DFT results

* wurtzite AlN (P63mc), Li on Al's site next to Sc on Al's site, charge +1, spin 3/2, about Cs symmetry, nucleus: N with 2 Al at 1.86 Å, 1 Li at 1.99 Å and 1 Sc at 2.03 Å, 3.28 Å from the atom with the most spin: PBEsol on HSE06 geometries isotropic part of the nitrogen-14 hyperfine tensor 4.66 MHz, ¹⁴N anisotropic hyperfine constant b (A∥ = a + 2b) 3.28 MHz, CQ(¹⁴N) 1.76 MHz, net spin within the atom's Voronoi cell 0.332 electrons